First-principles data

Crystal & System & Theory & Remark & Result \\
\hline
a free-standing (100) film of 6 cation layers cut from polar orthorhombic (Pca21) HfO2 & polar axis c, with 2 × (O replaced by NH) on each face per 25 Å² cell & r2SCAN+rVV10 & not checked against measurements & ECoN in cation layer 1 from the surface (mean of both sides) 5.0; ECoN in cation layer 2 from the surface (mean of both sides) 6.6; ECoN in cation layer 3 from the surface (mean of both sides) 6.7 \\
unsupported 5-cation-layer (111) slab cleaved from ferroelectric o-ZrO2 (Pca21) & polar axis: c, adsorbed NH3: 1 per face, cell area: 46 Å² & r2SCAN+rVV10 & not checked against measurements & effective coordination number in cation layer 1, counted from the positively polarized surface 5.8; effective coordination number in cation layer 2, counted from the positively polarized surface 6.6; effective coordination number in cation layer 3, counted from the positively polarized surface 6.5; effective coordination number in cation layer 4, counted from the positively polarized surface 6.5; effective coordination number in cation layer 5, counted from the positively polarized surface 6.0 \\